Calculated properties

formula, symmetry, functional, remark, result
Mn2Zn2N, P4/mmm, MGGAC, doubtful, net magnetization 1.39 μB per atom
KAuS2O8, P-1, evGW0@PBEsol, -, calculated direct band gap 5.249 eV
Ga4Al3NAs6, R3m, GGA-PBEsol, -, formation energy -0.29 eV atom⁻¹
Ru2Si3Ge, Pn-3m, GGA-PBEsol, -, formation energy -0.21 eV atom⁻¹